First-principles data

When an interstitial chromium atom in Si2CN4 [No. 41] is calculated with r2SCAN with HSE06 band edges (remark: a lower state may be missing; less sure for a partly filled d or f shell; the carriers may be the host's own; a charge may not be stable; the host's gap may be too narrow), the transition level above valence band (-1/-2) is 4.54 eV and the transition level below conduction band (-1/-2) is 1.23 eV.

When an interstitial palladium atom in GaAl7N8 [No. 8] (ordered alloy) is calculated with r2SCAN with HSE06 band edges (remark: a lower state may be missing; less sure for a partly filled d or f shell; an unsure finite-size correction; the host's gap may be too narrow), the transition level above valence band (+3/+2) is 0.47 eV, the transition level below conduction band (+3/+2) is 4.76 eV, the transition level above valence band (+2/+1) is 1.51 eV and the transition level below conduction band (+2/+1) is 3.72 eV.

When an interstitial copper atom in argutite (GeO2) is calculated with r2SCAN with HSE06 band edges + a hydrogenic model with r2SCAN's band mass (remark: a lower state may be missing; less sure for a partly filled d or f shell; the host's gap may be too narrow), the transition level above valence band (+1/0) is 3.73 eV and the transition level below conduction band (+1/0) is 0.02 eV.

When F on P's site in InAlP2 [P-4m2] is calculated with HSE06 hybrid DFT (remark: a charge may not be stable), the transition level above valence band (0/-2) is 2.16 eV and the transition level below conduction band (0/-2) is 0.11 eV.

We ran HISS on the complex formed by an interstitial hydrogen atom and a silicon substitutional in C [No. 227] (spin-polarized, total moment 1 μB at charge state 0 and 0 μB at charge state -1, not the lowest-energy structure but a metastable one at charge state -1) (remark: the pair isn't bound at some charges; this method missed its lab check) and found that its transition level above valence band (0/-1) is 4.29 eV and its transition level below conduction band (0/-1) is 1.73 eV.

When interstitial Co in ZrSiO4 [I41/amd] is calculated with HSE06 hybrid DFT (remark: a lower state may be missing; less sure for a partly filled d or f shell; a charge may not be stable; the carriers may be the host's own; the host's gap may be too narrow; this method missed its lab check), the transition level above valence band (-1/-2) is 6.09 eV, the transition level below conduction band (-1/-2) is 0.36 eV, the transition level above valence band (-2/-3) is 6.46 eV and the transition level below conduction band (-2/-3) is 0.00 eV.

When manganese at the aluminum position in MgAl2O4 spinel [No. 227] is calculated with HSE06 hybrid DFT (remark: less sure for a partly filled d or f shell; the host's gap may be too narrow; this method missed its lab check), the transition level above valence band (+1/0) is 2.83 eV, the transition level below conduction band (+1/0) is 4.35 eV, the transition level above valence band (0/-1) is 4.15 eV and the transition level below conduction band (0/-1) is 3.04 eV.

We ran rev-vdW-DF2 on Nb on Mo's site beside P on S's site in free-standing monolayer 2H-MoS2 (remark: such values missed their lab check) and found that its transition level above valence band (0/-1) is 0.60 eV, its transition level below conduction band (0/-1) is 1.13 eV, its transition level relative to the vacuum level (0/-1) is -5.56 eV, its transition level above valence band (-1/-2) is 1.63 eV, its transition level below conduction band (-1/-2) is 0.10 eV and its transition level relative to the vacuum level (-1/-2) is -4.53 eV.

When bismuth at the niobium position in ferroelectric LiNbO3 [No. 161] is calculated with HSE06 hybrid DFT (remark: spin-orbit coupling matters here, and is left out; the carriers may be the host's own; a charge may not be stable; the host's gap is unsure), the transition level above valence band (+4/0) is 1.17 eV and the transition level below conduction band (+4/0) is 3.96 eV.

We ran HSE06 hybrid DFT on the complex formed by a vacancy on the indium sublattice and magnesium at the indium position in bixbyite In2O3 (on In bonded to 6 O at 2.18 Å on average and In bonded to 6 O at 2.19 Å on average, magnetization 2 μB per cell at charge 0 and 1 μB per cell at charge -1) and found that its transition level above valence band (0/-1) is 1.59 eV and its transition level below conduction band (0/-1) is 1.01 eV.

We ran DD-RSH-CAM on antimony at the aluminum position in Ga7AlAs8 [No. 216] (ordered alloy) (remark: spin-orbit coupling matters here, and is left out) and found that its transition level above valence band (+2/+1) is 0.89 eV, its transition level below conduction band (+2/+1) is 0.82 eV, its transition level above valence band (+1/0) is 1.25 eV and its transition level below conduction band (+1/0) is 0.46 eV.

When a single chlorine atom adsorbed on a suspended GaTe monolayer is calculated with r2SCAN+rVV10 (remark: such values missed their lab check), the transition level above valence band (+1/0) is 0.36 eV, the transition level below conduction band (+1/0) is 1.49 eV, the transition level relative to the vacuum level (+1/0) is -5.18 eV, the transition level above valence band (0/-1) is 0.82 eV, the transition level below conduction band (0/-1) is 1.03 eV and the transition level relative to the vacuum level (0/-1) is -4.72 eV.

When Cd substituting for W in free-standing monolayer 2H-WS2 is calculated with r2SCAN+rVV10 (remark: such values missed their lab check), the transition level above valence band (-1/-2) is 2.23 eV, the transition level below conduction band (-1/-2) is -0.25 eV and the transition level relative to the vacuum level (-1/-2) is -3.72 eV.

When an adatom of Al on free-standing monolayer SnO is calculated with r2SCAN+rVV10 with spin–orbit coupling (remark: the same atoms are lower as another defect; an unsure charge correction; such values missed their lab check), the transition level above valence band (-1/-2) is 4.03 eV, the transition level below conduction band (-1/-2) is -0.62 eV and the transition level relative to the vacuum level (-1/-2) is -1.83 eV.

We ran HSE06 hybrid DFT on an interstitial cobalt atom in Ga3AlP4 [No. 215] (ordered alloy) (remark: a lower state may be missing; less sure for a partly filled d or f shell; this method missed its lab check) and found that its transition level above valence band (+1/0) is 1.93 eV and its transition level below conduction band (+1/0) is 0.36 eV.

When Ni on Pt's site beside a vacancy of Se in free-standing monolayer 1T-PtSe2 is calculated with HSE06 hybrid DFT (remark: such values missed their lab check), the transition level above valence band (-1/-2) is 2.22 eV, the transition level below conduction band (-1/-2) is -0.24 eV and the transition level relative to the vacuum level (-1/-2) is -3.91 eV.

When an additional Fe atom in carbon-doped oxide (SiCOH) with one methyl per Si atom (lowest-energy site per supercell, averaged over supercells) is calculated with r2SCAN meta-GGA (remark: not checked against measurements; the glass is a bond-switching model), the transition level above valence band (+2/+1) is 1.76 eV, the transition level above valence band (+1/0) is 3.14 eV and the transition level above valence band (0/-1) is 4.98 eV.

When scandium at the titanium position in anatase (TiO2) is calculated with HSE06 hybrid DFT (remark: less sure for a partly filled d or f shell; the host's gap is unsure; not checked against measurements), the transition level above valence band (+1/-1) is 0.97 eV and the transition level below conduction band (+1/-1) is 2.70 eV.

When an interstitial platinum atom in zincblende CdS is calculated with G₀W₀@r2SCAN + r2SCAN relaxation energies (remark: a lower state may be missing; spin-orbit coupling matters here, and is left out; less sure for a partly filled d or f shell; not converged with the cell's size; not checked against measurements), the transition level above valence band (+2/+1) is 0.51 eV and the transition level above valence band (+1/0) is 1.12 eV.

When palladium at the dysprosium position in C-type Dy2O3 (8a site, CN = 6 (O), d_avg = 2.28 Å) is calculated with DD-RSH-CAM (remark: less sure for a partly filled d or f shell; a charge may not be stable; the host's gap may be too wide), the transition level above valence band (+1/0) is 2.95 eV, the transition level below conduction band (+1/0) is 3.78 eV, the transition level above valence band (0/-1) is 3.08 eV and the transition level below conduction band (0/-1) is 3.65 eV.

We ran G₀W₀@r2SCAN + r2SCAN+rVV10 relaxation energies on ruthenium at the zinc position in MgZnSe2 [No. 115] (ordered alloy) (remark: less sure for a partly filled d or f shell; the host's gap may be too narrow; not converged with the cell's size; not checked against measurements) and found that its transition level above valence band (+2/+1) is 0.86 eV.

We ran HSE06 hybrid DFT on rhenium at the silicon position in zincblende SiGe (ordered alloy, ground-state structure in each charge state) (remark: not checked against measurements) and found that its transition level above valence band (0/-1) is 0.44 eV, its pressure coefficient of the transition level's height above the valence band (0/-1) is -3 meV/GPa and its pressure coefficient of the transition level's depth below the conduction band (0/-1) is -14 meV/GPa.

When strontium at the gallium position in monoclinic Ga2O3 (gallium site having 6 oxygen neighbours, mean distance 2.00 Å, excess of spin-up over spin-down worth 1 μB at charge +2 and 2 μB at charge +1) is calculated with HSE06 hybrid DFT (remark: the same atoms are lower as another defect; the spin is unsure; may be a broken-symmetry spin state), the transition level above valence band (+2/+1) is 0.38 eV and the transition level below conduction band (+2/+1) is 3.83 eV.

We ran HSE06 hybrid DFT on zinc at the hafnium position in hafnon (HfSiO4) (spin magnetic moments of 2 and 1 μB in charge states +2 and +1, respectively) (remark: the same atoms are lower as another defect) and found that its transition level above valence band (+2/+1) is 0.08 eV and its transition level below conduction band (+2/+1) is 7.16 eV.

When potassium at the indium position in InAl3P4 [No. 215] (ordered alloy) is calculated with HSE06 hybrid DFT (remark: the host's gap may be too narrow), the transition level above valence band (+1/0) is 0.57 eV, the transition level below conduction band (+1/0) is 1.83 eV, the transition level above valence band (0/-1) is 0.99 eV, the transition level below conduction band (0/-1) is 1.42 eV, the transition level above valence band (-1/-2) is 1.39 eV and the transition level below conduction band (-1/-2) is 1.01 eV.

We ran DD-RSH-CAM on chromium at the tellurium position in α-TeO2 (remark: less sure for a partly filled d or f shell; a charge may not be stable; the host's gap may be too wide; this method missed its lab check) and found that its transition level above valence band (+2/+1) is 0.25 eV.

When the complex formed by an interstitial lithium atom and nitrogen at the oxygen position in α-quartz SiO2 [No. 154] (most favourable atomic arrangement for each defect charge) is calculated with HSE06 hybrid DFT (remark: not checked against measurements), the transition level above valence band (+1/0) is 2.30 eV, the pressure coefficient of the transition level's height above the valence band (+1/0) is 29 meV/GPa and the pressure coefficient of the transition level's depth below the conduction band (+1/0) is 76 meV/GPa.

We ran DD-RSH-CAM on Re on Al's site in zinc-blende AlP [F-43m] (remark: spin-orbit coupling matters here, and is left out; less sure for a partly filled d or f shell; a charge may not be stable) and found that its transition level above valence band (0/-1) is 2.38 eV and its transition level below conduction band (0/-1) is 0.11 eV.

We ran r2SCAN+rVV10 with HSE06 band edges on an interstitial titanium atom in CdI2-type HfS2 (remark: a lower state may be missing; not converged with the cell's size; less sure for a partly filled d or f shell; a charge may not be stable; the guest may have taken a host atom's site) and found that its transition level above valence band (+4/+3) is 0.67 eV and its transition level below conduction band (+4/+3) is 1.18 eV.

We ran HSE06 hybrid DFT on selenium at the phosphorus position in GaP (remark: a less sure level; may be too deep; this method missed its lab check) and found that its transition level above valence band (+1/0) is 2.20 eV and its transition level below conduction band (+1/0) is 0.06 eV. Measurements on GaP (F-43m) find a defect level below the conduction band of 0.105 eV (for Se, donor). Measurements on GaP (zincblende, F-43m) find a defect level below the conduction band of 0.105 eV (for Se, donor, P site).

When the complex formed by a vacancy on the carbon sublattice and oxygen at the carbon position in 4H-SiC (first defect on the hexagonal (h) and second on the cubic (k) C site, net magnetic moment 1 μB when the charge is +3 and 0 μB when it is +2) is calculated with HISS (remark: one charge is never the lowest (negative U); the pair isn't bound at some charges; this method missed its lab check), the transition level above valence band (+3/+2) is 0.56 eV and the transition level below conduction band (+3/+2) is 3.12 eV.

When Ag on Zn's site in zinc-blende ZnSe [F-43m] (net spin 1 μB at charge 0 and 0 μB at charge -1) is calculated with HSE06 hybrid DFT, the transition level above valence band (0/-1) is 0.39 eV and the transition level below conduction band (0/-1) is 2.03 eV. As measured, ZnSe (F-43m) has a defect level above the valence band of 431 meV (for Ag, acceptor, approximate value, unstrained ZnSe) and a defect level above the valence band of 430 meV (for Ag, acceptor).